DFT results

Formula  Symmetry  System  Method  Result  observed
cubic HfNbCr₄  F4̄3m, cubic  -  r²SCAN  ΔEf 0.10 eV atom⁻¹  -
monoclinic NOCl₃  P2₁/m, monoclinic  -  r²SCAN+D4  ΔEf -0.09 eV atom⁻¹  -
TiFeSi  P-62m  no spin  r²SCAN  bulk modulus B 203 GPa  -
KTiF4  P4/mmm  bands: r2scan  r²SCAN  W (frontier d band) 1.50 eV; magnitude of the largest tight-binding hopping matrix element of the frontier d bands 0.186 eV; dimensionality of the strong-hopping network 2; spread in frontier d-orbital energies εd 0.22 eV  -
LaYNi2O6  P21  -  r²SCAN  volume per atom 11.0 Å^3/atom  -
trigonal Tl₂S  P3̄, trigonal  -  HSE  calculated VBM–CBM gap 1.12 eV  Tl2S (R-3): band gap = 1.2 eV
trigonal NaCdMoF₆  P312, trigonal  -  r²SCAN+U  K0 41 GPa; modulus of rigidity 18 GPa; elastic modulus 48 GPa  -
Ag3B5O9  P212121  -  r²SCAN  net spin moment 0.00 Bohr magnetons per atom  -
orthorhombic TcAl₂  Cmcm, orthorhombic  -  r²SCAN  volume per atom 14.3 Å^3/atom  -
monoclinic ordered PdSe₀.₅S₁.₅  Cc, monoclinic  -  r²SCAN+rVV10  exfoliation energy 23.0 meV/Å^2  -
monoclinic Cs₂KP₇  Cm, monoclinic  -  r²SCAN+rVV10  volume per atom 32.7 Å^3/atom  -
tetragonal CsKHgTe₂  I4̄m2, tetragonal  -  r²SCAN  volume per atom 40.6 Å^3/atom  -
trigonal YAlCl₆  P312, trigonal  -  r²SCAN+rVV10  volume per atom 26.3 Å^3/atom  -
monoclinic MnO(SeO₄)  C2/c, monoclinic  -  r²SCAN+U  net spin moment 0.00 Bohr magnetons per atom  -
hexagonal GdPtP  P6̄m2, hexagonal  -  r²SCAN  theoretical density 10.92 g/cm³; energy above the convex hull of competing phases -101 meV atom⁻¹; E_coh 5.85 eV atom⁻¹; DOS(EF) 0.28 per eV per atom  -
Cs₂AgSbBr₆ double perovskite  -  -  r²SCAN+rVV10  theoretical density 4.69 g/cm³; energy above the convex hull of competing phases -4 meV atom⁻¹; E_coh 2.88 eV atom⁻¹  -
tetragonal NaBa₂AsTe  P4/nmm, tetragonal  -  HSE  calculated VBM–CBM gap 0.40 eV  -
Li3Ga  Fm-3m  -  GGA-PBE  theoretical density 2.34 g/cm³; energy above the convex hull of competing phases 16 meV atom⁻¹; E_coh 2.08 eV atom⁻¹; DOS(EF) 0.39 per eV per atom  -
tetragonal CoZn  P4/mmm, tetragonal  -  r²SCAN  net spin moment 0.69 Bohr magnetons per atom  -
KH3F4  R-3c  -  r²SCAN  theoretical density 2.14 g/cm³; energy above the convex hull of competing phases -2 meV atom⁻¹; E_coh 3.50 eV atom⁻¹  -
β-SbO₂  C2/c, monoclinic  -  HSE  calculated VBM–CBM gap 3.49 eV  SbO2 (phase not stated): optical gap = 2.95 eV (UV spectroscopy)
orthorhombic LuCu₂RhS₄  Pmc2₁, orthorhombic  -  HSE  calculated VBM–CBM gap 1.19 eV  -
orthorhombic Fe₄O₅  Cmcm, orthorhombic  -  r²SCAN  net spin moment 0.00 Bohr magnetons per atom  -
tetragonal Sr₂CuO₂Cl₂  I4/mmm, tetragonal  -  r²SCAN  theoretical density 4.58 g/cm³; energy above the convex hull of competing phases -21 meV atom⁻¹; E_coh 4.63 eV atom⁻¹  -